DFT results

At the r2SCAN level, heavily doped Ge (Fd-3m) with Zn substituting for 1.56% of the host atoms (6.8×10²⁰ cm⁻³) (periodic array of neutral dopants, at the undoped r2SCAN lattice, no spin-orbit coupling, conduction band edge taken at L) (remark: not checked against measurements) shows a dopant-induced energy shift of the lowest-lying state split from the valence-band edge of -0.803 eV, a spectral weight of the lowest VBM-derived level of 8 %, a shift caused by doping in the second lowest of the levels split from the top of the valence band of 0.197 eV and a second-lowest-sublevel spectral weight of the split valence band edge Ev of 90 %.

At the TASK on r2SCAN geometries level, BAs (F-43m) with a substitutional zinc concentration of 1.1×10²¹ cm⁻³ (3.12% of the boron sublattice) (periodic array of neutral dopants, at the undoped r2SCAN lattice, no spin-orbit coupling) (remark: not checked against measurements) shows a dopant-induced energy shift of the lowest-lying state split from the valence-band edge of -1.183 eV, a spectral weight of the lowest VBM-derived level of 11 %, a shift caused by doping in the second lowest of the levels split from the top of the valence band of 0.245 eV and a second-lowest-sublevel spectral weight of the split valence band edge Ev of 87 %.